Simulation summary

At the transition-state theory with Eckart tunneling on PW6B95-D3(BJ)//ωB97X-D3(BJ) level, the gas-phase reaction Ru(C2H5)Cp(CO)2 + cyclo[CH2SiH2CH2SiH2] → Ru(CH2SiH2CH2SiH2CH2CH3)Cp(CO)2 (second reactant: a molecular model of a carbosilane ring of two Si; surface modeled: a low-k organosilicate) (remark: not checked against measurements; part of the path wasn't followed, so the barrier may be higher) shows a common logarithm of the high-pressure limiting rate coefficient in cm³ molecule⁻¹ s⁻¹ at 100 °C of -46.3, a common logarithm of the high-pressure limiting rate coefficient in cm³ molecule⁻¹ s⁻¹ at 200 °C of -39.8, a common logarithm of the high-pressure limiting rate coefficient in cm³ molecule⁻¹ s⁻¹ at 300 °C of -35.6 and a common logarithm of the high-pressure limiting rate coefficient in cm³ molecule⁻¹ s⁻¹ at 400 °C of -32.6.
According to RPBE on r2SCAN geometries, Ni on Au's site at the coherent twin boundary on (111) in Au (Fm-3m) (remark: not checked against measurements) has a ΔE_seg (site adjacent to the fault plane, nearest position, negative = segregation favored) of 0.040 eV and a minimum segregation energy among sites near the fault, negative if attractive of 0.023 eV.
According to RPBE, substitutional silicon on the aluminum site (Si_{Al}) in ZrAl₃ (I4/mmm) (Al on 4d in the ideal crystal, tetragonal D0_23 polymorph) (remark: not checked against measurements) has a relative formation energy of Si (most stable site = 0) under extreme Al-rich conditions, at which a native defect forms at no energy cost of 0.20 eV, a relative formation energy of Si (most stable site = 0) under extreme Zr-rich conditions, at which a native defect forms at no energy cost of 0.20 eV and a ΔEf relative to the most stable Si site (midpoint chemical potentials) of 0.20 eV.
According to ωB97X-D3(BJ), gaseous SnMe3(CF3)⁻ (doublet, anion of: trimethyl(trifluoromethyl)tin) (remark: the ion is at best metastable) has a shortest center-to-ligand Sn-C distance of 2.182 angstrom, a maximum Sn–C distance (central atom to ligand) of 2.423 angstrom, a C-Sn-C bond angle (min.) of 91 deg and a largest C–Sn–C bond angle of 168 deg.
According to transition-state theory on HSE06-D3(BJ)//r2SCAN+rVV10 with a ωB97M-V cluster correction, the reaction SiH3Cl(g) → SiH2Cl* + H* (dissociative adsorption) at two bonded surface atoms (bare Si and bare Si) on otherwise H-terminated Si(110) (1.25 nm² slab cell) (remark: r2SCAN+rVV10 missed its lab check on barriers) has a log rate (base 10, s⁻¹ per free site) with the gas at 1 Torr as the initial state, at 400 °C of 2.1, a log rate (base 10, s⁻¹ per free site) with the gas at 1 Torr as the initial state, at 600 °C of 2.0, a log rate (base 10, s⁻¹ per free site) with the gas at 1 Torr as the initial state, at 800 °C of 2.0, a log rate (base 10, s⁻¹ per free site) with the gas at 1 Torr as the initial state, at 1000 °C of 2.0, a base-10 logarithm of the rate constant (s⁻¹) at 400 °C, with the adsorbed state as the initial state of 9.9 and a base-10 logarithm of the rate constant (s⁻¹) at 600 °C, with the adsorbed state as the initial state of 10.4.
At the hybrid DFT (HSE06) level, substitutional molybdenum on the gallium site (Mo_{Ga}) in alpha-GaN (μ_tot(q = +2) = 1 μB, μ_tot(q = +1) = 2 μB) shows a (2+/+) CTL above the VBM of 1.26 eV and a (2+/+) CTL below the CBM of 1.95 eV.
At the B2GP-PLYP-D3(BJ)//ωB97X-D3(BJ) level, the capture of a free electron by vapor-phase IrF(NH₂) with dissociation to IrF⁻ + NH₂ (remark: not checked against measurements; a ground state's spin is unsure; spin-contaminated) shows a thermodynamic energy threshold E_thr at 0 K of 1.98 eV.
According to hybrid DFT (HSE06), substitutional chlorine on the carbon site (Cl_{C}) in zinc-blende SiC (charge-state-specific ground-state geometry) (remark: not checked against measurements) has a ΔE_form at ε_vol = -1.5% (hydrostatic), q = +1, EF at VBM of 236 meV, a ΔE_form at ε_vol = +1.5% (hydrostatic), q = +1, EF at VBM of -233 meV, a ΔE_form (-2% biaxial strain, (001) plane, q = +1, EF at VBM) of 465 meV, a ΔE_form (+2% biaxial strain, (001) plane, q = +1, EF at VBM) of -305 meV, a formation energy change ΔE_form at the VBM for defect charge +1 (uniaxial stress ∥ [110], -1% strain) of 171 meV and a formation energy change ΔE_form at the VBM for defect charge +1 (uniaxial stress ∥ [110], +1% strain) of -79 meV.
According to r2SCAN-D4//ωB97X-D3(BJ), the ionizing collision of an electron with a free SiHFBrI molecule producing SiFBrI + H⁺ + 2e (remark: not checked against measurements) has a thermodynamic energy threshold E_thr at 0 K of 17.19 eV.
At the hybrid DFT (HSE06) level, Sr on Hf's site next to interstitial H in monoclinic HfO2 (P21/c) (net spin 0 μB at charge +1 and 1 μB at charge 0) (remark: one charge is never the lowest (negative U); such values missed their lab check) shows an effective phonon energy ħΩ in charge state +1, along the +1/0 configuration coordinate of 41 meV, a relaxation energy in charge state 0, from the equilibrium geometry of charge state +1 of 4.29 eV, a Huang-Rhys parameter for charge state 0, from the relaxed geometry of charge state +1 of 140 and an effective phonon energy ħΩ in charge state 0, along the +1/0 configuration coordinate of 29 meV.
According to transition-state theory on optB88-vdW//r2SCAN+rVV10, butanethiol adsorbed on a-SiO₂ in the dried state (surface concentration of free OH: 1.4/nm²) with Si sites that are strained and exposed (lateral cell area: 1.45 nm²) (remark: not checked against measurements; one patch of a glass that a learned potential made; the slab has a lower form) has an Arrhenius activation energy Ea,des for desorption of the intact molecule, T = 250 °C of 1.22 eV, a log10(k_des/s⁻¹) for molecular desorption at 150 °C of 3.6, a log10(k_des/s⁻¹) for molecular desorption at 250 °C of 6.4, a log10(k_des/s⁻¹) for molecular desorption at 350 °C of 8.3 and a log10(k_des/s⁻¹) for molecular desorption at 450 °C of 9.6.
According to LAK + Landauer transport, Ta at the Σ11 (332)[1-10] symmetric tilt grain boundary in bcc Mo (substituting for Mo, 4.3 solute atoms per nm²) (remark: the same calculation in r2SCAN missed its lab check on pure metals' clean boundaries; may not be converged) has an additional specific resistance due to the solute of -0.022 fΩ m², a RA of 0.935 fΩ m², a 1 − T̄ (T̄ = mean electron transmission probability) of 52.0 % and a G/A (Landauer) of 0.5556 ×10¹⁵ S/m².